Calculated properties

When the point defect Pt_Pd in CaPdBr6 in R-3 (1 of 4 replaced) is calculated with PBEsol (remark: doubtful: it includes the strain energy of another functional's geometry), the energy of substitution is -0.31 eV.